Tb2Ir3Si (P63/mmc), (0001) surface by r2SCAN -> specific surface energy 1.7 J m⁻²
Ga2Ge2O7 (P21/c), (011) surface by r2SCAN -> specific surface energy 1.2 J m⁻²